[RPBE] YAl₃ (space group P6₃/mmc), C–vacancy defect pair (Cᵢ–v_{Y}) (remark: not checked against measurements; probably only metastable against splitting into two defects): formation energy relative to the most stable C site in the extreme Al-rich limit, where a native defect has zero formation energy = 1.12 eV, formation energy relative to the most stable C site in the extreme Y-rich limit, where a native defect has zero formation energy = 4.19 eV, relative formation energy of C (most stable site = 0) at chemical potentials midway between the two limits = 2.66 eV
[PBEsol] ZrAl (space group Cmcm), interstitial C next to a vacancy of Zr (remark: not checked against measurements; only metastable, as the same atoms are lower as a pair): formation energy relative to the most stable C site in the extreme Zr-rich limit, where a native defect has zero formation energy = 4.03 eV, formation energy relative to the most stable C site in the extreme Al-rich limit, where a native defect has zero formation energy = 2.89 eV, relative formation energy of C (most stable site = 0) at chemical potentials midway between the two limits = 3.46 eV